First-principles data

Al5Pt2Ti [P2/m, #10] | HSE12s | density of states within about 0.2 eV of the Fermi energy 0.354 states/eV per atom
SrMg4Ag5 [P4/mmm] | r²SCAN (remark: without LO-TO splitting) | highest Γ-point phonon frequency 261 1/cm